- α-cristobalite SiO₂(101) with a single-silanol density of 4.9 nm⁻², reaction O-SiH(NMe2)2* + MeOH → O-SiH(NMe2)(OMe)* + HNMe2 (co-reactant's ligand exchange; following O-H* + SiH(NMe2)3 → O-SiH(NMe2)2* + HNMe2; the grafted Si is bonded to one O of the surface), simulation cell of area 1.63 nm²: HSE06-D3(BJ)//r2SCAN+rVV10 with a ωB97M-V cluster correction (remark: r2SCAN+rVV10 missed its lab check on barriers) E_act (adsorbed reactants → TS) 0.93 eV, E(TS) − E(separated reactants) 0.15 eV, backward activation energy from the adsorbed product complex 0.97 eV
- H/Ge(100)-(2×1) with H-Ge-Ge-H dimers, etch step (*Ge)2(*GeH)Ge• + SF4(g) → (*Ge)2(*GeH)GeF + SF3(g) (the dangling bond taking F from SF4), in-plane cell area of 1.28 nm²: HSE06-D3(BJ)//r2SCAN+rVV10 with a ωB97M-V cluster correction (remark: r2SCAN+rVV10 missed its lab check on barriers; semilocal DFT tends to lower or remove radicals' barriers) E_act (adsorbed reactants → TS) 0.53 eV, ΔE‡ measured from the separated reactants 0.34 eV, overall barrier height (greatest energy of any state above any preceding one, desorption steps included) 0.53 eV